hexagonal CrIr3 (space group P6_3/mmc, hexagonal), ε = +2.25% along [0001], all other strain components zero
functional: GGA-PBEsol
E_strain: 13.16 meV atom⁻¹
uniaxial stress (tension positive): 13.81 GPa